We ran r2SCAN meta-GGA on a neutral vacant Ge site (site 1 of 4) in Sn5Ge7 (#3) (24-atom cell) and found that its density of states within about 0.4 eV of the Fermi level is 0.249 states/eV per atom.

When a (110) slab of Au5CuBi4 (about 12 Å thick, with P for the outermost Bi) is calculated with DFT (PBEsol), the density of states within about 0.2 eV of the Fermi level is 0.408 states/eV per atom.

When a neutral vacant Mn site in Mn2AlSi (#123) (32-atom cell) is calculated with DFT (PBEsol), the density of states within about 0.4 eV of the Fermi level is 0.870 states/eV per atom, the spin polarisation near the Fermi level is -52.77 %, the net spin moment of the cell is 19 μB and the largest spin moment on one atom is 1.948 μB.

We ran r2SCAN+rVV10+SOC on In3GaP3Sb (#38) and found that its formation energy is -0.31 eV per atom.

When Pt4Cu (#87) is calculated with CHGNet 0.3.0 (machine-learned potential), the volume is 15.0 Å³ per atom.

When a freestanding sheet of Ca2MnBr6 (#12) (2 layers) is calculated with DFT-LDA, the magnetic moment is 0.56 μB per atom.

When a substitutional S impurity at the P site in K3InP2 (#15) (1 in 8) is calculated with SOGGA, the substitution energy is -0.81 eV.

We ran r2SCAN+rVV10 on the (100) surface of MgHf2Ni2 (P4/mbm) (10.8 Å film) and found that its surface energy is 2.31 J/m².

When a substitutional Al impurity at the Ga site (13-fold site) in BaPtPd2Ga4 (#166) (1 in 16) is calculated with r2SCAN meta-GGA, the density of states within about 0.4 eV of the Fermi level is 0.350 states/eV per atom.

We ran rVV10 on a substitutional Bi impurity at the Pt site (next to 6 Te) in VPt3Se6Te2 (#164) (1 in 9) and found that its density of states within about 0.4 eV of the Fermi level is 0.451 states/eV per atom, its spin polarisation near the Fermi level is 48.26 %, its net spin moment of the cell is 3.889 μB and its largest spin moment on one atom is 1.541 μB.

We ran r2SCAN meta-GGA on a neutral Sc vacancy (site 3 of 3) in Sc3PTe (P-1) (30-atom cell) and found that its mean outward shift of the defect site's first shell of neighbours is -0.012 Å and its largest shift of a host atom is 0.150 Å.

We ran r2SCAN+SOC on a substitutional Hf impurity at the Nb site in Ta4NbW5 (#123) (1 in 4) and found that its density of states within about 0.4 eV of the Fermi level is 0.788 states/eV per atom.

We ran HSE06 hybrid DFT on Ba2UMnO6 (Fm-3m) (remark: doubtful) and found that its computed widest gap near the Fermi level is 1.805 eV.

We ran DFT (PBEsol) on K2CdN12 (C2/m) and found that its lattice constant a is 15.15 Å, its lattice constant b is 3.757 Å and its lattice constant c is 8.947 Å.

We ran r2SCAN+D3(BJ)-ATM+SOC on a neutral vacant Ag site in L11 PdAg (#166) (32-atom cell) and found that its density of states within about 0.4 eV of the Fermi level is 0.483 states/eV per atom.

When a neutral Co-on-Mg antisite in MgCo (#227) (24-atom cell) is calculated with DFT-LDA (remark: doubtful: the cells may differ in a second way, such as a distortion that only some of them made, so their differences needn't come from the stated change), the density of states within about 0.4 eV of the Fermi level is 1.119 states/eV per atom and the spin polarisation near the Fermi level is -44.05 %.